{"compound": "single adatom of Ru on Cu(111) with one quarter of its top-layer sites taken by In", "method": "r²SCAN+rVV10", "remark": "this method missed its lab check on metal adatoms; functionals disagree on its spin; the added element's arrangement is assumed", "adsorption energy from the free atom (negative if bound) [eV]": -4.163}